Simulation summary

With DFT (LDA), we obtain for Ge$_2$As$_2$Te$_5$ (P$\bar{3}$m1) ((0001)-plane biaxial strain: -1.6%) a V/N of 25.4 Å3/atom.